* La3Ta2N6 (I4/mmm): DFT-r2SCAN bulk modulus 172 GPa
* I4/mmm Sr2ZnN2(001) on F-43m GaP(100): r2SCAN+rVV10 with HSE06 band edges valence offset (film less substrate) 0.0529 eV, conduction offset (film less substrate) -0.539 eV
* Gd/InGaAs2 (001) interface: DFT-r2SCAN interface energy -3.56 J/m²
* orthorhombic Te2SO7 (110) with a tetragonal SnO2 (101) overlayer: r2SCAN+rVV10 with HSE06 band edges valence offset (film less substrate) -1.02 eV, conduction offset (film less substrate) -2.99 eV
* β-Al0.25In0.25Ga1.5O3/β-Al0.5In0.5GaO3 on β-Al0.5In0.5GaO3(010): a dielectric-dependent hybrid + SOC electron barrier from the first layer into the second -0.0266 eV, calculated first layer's gap 4.86 eV, calculated second layer's gap 4.68 eV
* monoclinic As2Te3 (001) with a trigonal MgCl2 (0001) overlayer: r2SCAN+rVV10 with HSE06 band edges valence offset (film less substrate) -4.11 eV, conduction offset (film less substrate) 2.22 eV
* P-3m1 MgI2(0001) on P21 Te2O5(10-1), fit 2: r2SCAN+rVV10 work of separation 0.197 J/m², shortest distance across 3.12 Å, interface dipole -0.237 eV
* TiO2 (112) [I4_1/amd] covered by hexagonal Hf (0001): r2SCAN+rVV10 shortest distance across 2.14 Å, interface dipole -0.724 eV